SiO2 on Si(110), Si atom (bonded to 2 O at 1.61 to 1.62 Å, 1 S at 2.11 Å and 1 Si at 2.33 Å; bonded to the added S; 1.3 Å into the amorphous SiO2 from the interface) at a Si dangling bond (backed by two O and one Si) with added SH (charge 0; 2.1 Å into the amorphous SiO2 from the interface) in a stack by HSE06 ΔSCF (remark: atoms' shifts narrowly missed their lab check; one small model of the interface; the frozen core made Si's shifts 12% too large in test molecules; includes this model's interface dipole) → core-level Si 2p binding-energy shift (relative to the mean line inside the Si without the defect) 2.25 eV